Calculated properties

Crystal  System  Theory  Work function [eV]  measured
(11-20) WC-type vanadium mononitride surface  4.1 Å film  DFT-PBEsol  4.1  VN (Fm-3m): work function 2.75 eV (thermionic emission)